DFT results

At the PBEsol level, the (100) surface plane of YScAs (P4/nmm, tetragonal) (6.1 Å slab) shows a DOS near EF (about ±0.2 eV) of 1.338 states/eV per atom.

At the PET-OMAD-S (machine-learned potential) level, neutral magnesium on the lanthanum site (site 3 of 3) in SrMg6La5 (C2/m, monoclinic) (relative to the pure elements, supercell of 24 atoms) shows a defect formation energy of 0.43 eV.

At the r²SCAN level, ordered Zn0.5Cd0.5SnSb2 (I-4, tetragonal) shows an enthalpy of mixing ΔH_mix from the I-42d end members ZnSnSb2 and CdSnSb2 of 4.542 meV/atom.

At the r²SCAN level, ordered Na0.5Li0.5NbTe2 (C2/m, monoclinic) shows an a of 6.593 Å, a b-axis lattice constant of 3.807 Å, a unit-cell parameter c of 15.39 Å, a ρ_calc of 6.242 g/cc, a mean nearest-neighbour distance of 2.872 Å and an average distance from Nb to its 6 nearest neighbors of 2.819 Å.

According to HISS, a neutral Te vacancy (site 2 of 2) in In4BiTe3 (I4/mmm) (32-atom cell) has a DOS near EF (about ±0.4 eV) of 0.309 states/eV per atom.

At the r²SCAN level, niobium at the tantalum position in Ta2Co (I4/mcm, tetragonal) (1 of 16 replaced) shows a ΔE_sub of 0.12 eV.

According to HSE06, a slab model of the (001) surface of Zr3Au2Zn4 (thickness ≈ 14 Å, indexed as {10-11} in the underlying hexagonal cell, Hg substituted for the outermost Zn) has a calculated band gap of 0.00 eV.

According to PET-OMat-S (machine-learned potential), vanadium at the tantalum position in TaAu4 (C2/m, monoclinic) (1 of 6 replaced) has a ΔE_sub of -0.31 eV.

At the LDA level, Zn substituting for In in AgCuInGaSe4 (I-4) (1 in 4) (remark: doubtful: it includes the strain energy of another functional's geometry) shows a ΔE_sub of 0.23 eV.

According to HSE06, Ga8AlInAs2P8 (C2) (remark: doubtful: it includes the strain energy of another functional's geometry) has an enthalpy of mixing ΔH_mix from the Imm2 end members Ga4AlAsP4 and Ga4InAsP4 of -0.513 meV/atom.

At the HSE06 level, the (010) surface plane of ordered In0.5Ga1.5NAs (Cm, monoclinic) (3.6 Å slab) shows a calculated smallest direct gap of 2.671 eV.

According to r2SCAN+D3(BJ)-ATM, neutral gold on the platinum site in Ca2PtAu (Fm-3m, cubic) (relative to the pure elements, supercell of 32 atoms) has a defect formation energy of 0.37 eV.